First-principles data

* YCr$_{2}$Si$_{2}$ (I4/mmm), (101) surface, terminated by half a plane of Y, with Cr beneath: r²SCAN shift of the outer Y atoms toward the vacuum, relative to the slab midplane -0.26 Å
* Ca2YGaTe5 (Cmc21), (010) surface, ending in Te over Te: r²SCAN+rVV10 shift of the outer Te atoms toward the vacuum, relative to the slab midplane -0.17 Å
* tetragonal Heusler Rh$_{2}$CoSb, (101) surface, terminated by half a plane of Sb, with Rh beneath: r²SCAN shift of the outer Sb atoms toward the vacuum, relative to the slab midplane -0.02 Å
* Sn$_{2}$SiS$_{4}$ (P2$_{1}$/c), (110) surface, Sn-terminated, with S beneath: r²SCAN+rVV10 shift of the outer Sn atoms toward the vacuum, relative to the slab midplane -0.17 Å
* Sr$_{2}$Ca$_{3}$Ag$_{2}$ (C2/m), (001) surface, terminated by half a plane of Ca, with Sr beneath: r²SCAN shift of the outer Ca atoms toward the vacuum, relative to the slab midplane -0.15 Å
* Fe$_{3}$Co$_{4}$Ga (P4/mmm), (101) surface, terminated by half a plane of Fe, with 2 Co beneath: r²SCAN shift of the outer Fe atoms toward the vacuum, relative to the slab midplane -0.19 Å
* C$_{5}$H$_{5}$CoN$_{5}$O$_{3}$ (P$\bar{1}$), (010) surface, N-terminated, with H beneath: r²SCAN+rVV10 shift of the outer N atoms toward the vacuum, relative to the slab midplane 0.09 Å
* ZrOsGe (P$\bar{6}$2m), (10$\bar{1}$0) surface, Zr-terminated, with Ge beneath: r²SCAN shift of the outer Zr atoms toward the vacuum, relative to the slab midplane -0.23 Å
* NpPt (Cmcm), (001) surface, NpPt-terminated, with NpPt beneath: r²SCAN shift of the outer Np atoms toward the vacuum, relative to the slab midplane -0.04 Å, shift of the outer Pt atoms toward the vacuum, relative to the slab midplane -0.20 Å
* BaWO$_{4}$-II, (010) surface, terminated by half a plane of O, with half a plane of O, O, O, BaW, half a plane of O and O beneath: r²SCAN shift of the outer O atoms toward the vacuum, relative to the slab midplane -1.51 Å
* ZnRhF$_{5}$ (C2/c), (001) surface, terminated by half a plane of Rh, with F beneath: r²SCAN shift of the outer Rh atoms toward the vacuum, relative to the slab midplane -0.94 Å
* C$_{10}$H$_{14}$CdN$_{4}$O$_{4}$ (P$\bar{1}$), (001) surface, H-terminated, with H and H beneath: r²SCAN+rVV10 shift of the outer H atoms toward the vacuum, relative to the slab midplane -0.01 Å
* BaAgScTe$_{3}$ (P2$_{1}$/m), (001) surface, Te-terminated, with Te and Sc beneath: r²SCAN+rVV10 shift of the outer Te atoms toward the vacuum, relative to the slab midplane 0.04 Å
* wurtz-kesterite Cu$_{2}$ZnSiS$_{4}$, (010) surface, CuZnS$_{2}$-terminated, with SiS beneath: r²SCAN shift of the outer Zn atoms toward the vacuum, relative to the slab midplane -0.61 Å, shift of the outer S atoms toward the vacuum, relative to the slab midplane 0.10 Å, shift of the outer Cu atoms toward the vacuum, relative to the slab midplane -0.57 Å
* MnFe$_{5}$Al$_{6}$ (Cmmm), (010) surface, Fe$_{2}$Al$_{2}$-terminated, with MnFeAl$_{2}$ beneath: r²SCAN shift of the outer Fe atoms toward the vacuum, relative to the slab midplane -0.10 Å, shift of the outer Al atoms toward the vacuum, relative to the slab midplane 0.17 Å
* Mg3CdTe4 (P-4m2), (001) surface, ending in half a plane of Cd over Te: r²SCAN+rVV10 shift of the outer Cd atoms toward the vacuum, relative to the slab midplane -1.49 Å
* Sc$_{6}$SiTe$_{5}$ (C2/m), (131) surface, Sc-terminated, with Sc$_{4}$SiTe$_{5}$ beneath: r²SCAN shift of the outer Sc atoms toward the vacuum, relative to the slab midplane -0.60 Å
* UCr5P3 (P21/m), (100) surface, ending in Cr over P and Cr: r²SCAN shift of the outer Cr atoms toward the vacuum, relative to the slab midplane 0.04 Å
* cubic Na3PSe4 (I-43m), (110) surface, ending in half a plane of Na over Se: r²SCAN shift of the outer Na atoms toward the vacuum, relative to the slab midplane -0.56 Å
* BaCaCrF$_{7}$ (P2/c), (111) surface, terminated by F (out of 3 F), with 4 F, 2 F (out of 3 F) and CrF beneath: r²SCAN+U shift of the outer F atoms toward the vacuum, relative to the slab midplane -0.12 Å
* SrTiO$_{3}$ (R$\bar{3}$c), (11$\bar{2}$0) surface, terminated by 2 O, with O beneath: r²SCAN shift of the outer O atoms toward the vacuum, relative to the slab midplane -0.28 Å
* delta′-Ti2N (I41/amd), (110) surface, ending in half a plane of Ti2N over Ti2N: r²SCAN shift of the outer N atoms toward the vacuum, relative to the slab midplane -0.12 Å, shift of the outer Ti atoms toward the vacuum, relative to the slab midplane -0.32 Å
* AlB2-type NbB2 (P6/mmm), (10-11) surface, ending in B over Nb: r²SCAN shift of the outer B atoms toward the vacuum, relative to the slab midplane -0.06 Å
* WO$_{3}$ (P$\bar{4}$2$_{1}$m), (001) surface, terminated by half a plane of O, with W beneath: r²SCAN shift of the outer O atoms toward the vacuum, relative to the slab midplane 0.13 Å